Calculated properties

crystal  symmetry  functional  bulk modulus K [GPa]
Ga4Te3Se  P3m1  PBE+D3(BJ)  28
Ag₃NbS₄  P4̄3m, No. 215  MACE-MPA-0 (machine-learned potential)  22